Calculated properties

| Compound | Symmetry | System | Method | Remark | Theoretical band gap by G0W0 [eV] | experiment |
|---|---|---|---|---|---|---|
| ilmenite NaBiO3 | R-3 | against: water | G0W0 from r2SCAN | - | 3.06 | band gap 2.6 eV |
| AgC$_{3}$O$_{3}$N$_{2}$H$_{3}$S | P2$_{1}$/c | - | G0W0 from r2SCAN | - | 6.08 | - |
| monoclinic TaLaO$_{4}$ | - | - | G0W0 from r2SCAN | - | 5.49 | - |
| Sm3TmO6 | R-3 | - | G0W0 from r2SCAN | 4f levels left out | 6.11 | - |
| ScBiO$_{4}$ | P2/c | - | G0W0 from r2SCAN | - | 2.72 | - |
| normal spinel Al$_{2}$MgO$_{4}$ | - | - | G0W0 from r2SCAN | - | 8.80 | - |
| Zn$_{4}$CdSe$_{4}$S | Imm2 | - | G0W0 from r2SCAN | - | 2.62 | - |
| LaAsS$_{4}$ | P2$_{1}$/m | - | G0W0 from r2SCAN | - | 2.78 | - |
| BaTe$_{3}$ | P$\bar{4}$2$_{1}$m | - | G0W0 from r2SCAN | - | 1.66 | - |
| PbIBr$_{2}$ | C2/m | - | G0W0 from r2SCAN | - | 3.32 | - |
| SnZrO$_{4}$ | Cmmm | - | G0W0 from r2SCAN | - | 4.36 | - |
| YPS$_{4}$ | P$\bar{1}$ | - | G0W0 from r2SCAN | - | 3.60 | - |
| AlGaN$_{2}$ | Pna2$_{1}$ | - | G0W0 from r2SCAN | - | 4.94 | - |
| PbCa$_{3}$S$_{4}$ | Pmmm | - | G0W0 from r2SCAN | - | 3.17 | - |
| Ga$_{3}$AgAs$_{2}$Te$_{2}$ | P$\bar{4}$m2 | - | G0W0 from r2SCAN | - | 0.77 | - |
| Ga$_{5}$AgSe$_{8}$ | P$\bar{4}$2m | - | G0W0 from r2SCAN | - | 1.74 | - |
| Sn$_{3}$Rb$_{2}$O$_{7}$ | Pnma | - | G0W0 from r2SCAN | - | 4.16 | - |
| Ga2SiTe | I-42d | - | G0W0 from r2SCAN | - | 1.58 | - |
| Li2TeO4 | P4122 | - | G0W0 from r2SCAN | - | 5.60 | - |
| NbBi$_{3}$O$_{7}$ | C222$_{1}$ | - | G0W0 from r2SCAN | - | 3.18 | - |
| perovskite NaSbO3 | Pnma | - | G0W0 from r2SCAN | - | 3.77 | NaSbO3 (ilmenite, R-3): band gap 3.6 eV |
| BeZn$_{3}$S$_{4}$ | I$\bar{4}$2m | - | G0W0 from r2SCAN | - | 4.47 | - |
| Ba3(PO4)2 | R-3m | - | G0W0 from r2SCAN | - | 8.28 | - |
| Cd$_{2}$P$_{2}$O$_{7}$ | C2/m | - | G0W0 from r2SCAN | - | 6.00 | - |